Simulation summary

GLLB-SC predicts that BeCdHgSe3 in P3m1 (+1% biaxial strain in the (0001) plane, other dimensions held) has an electron effective mass of 0.09 m_e.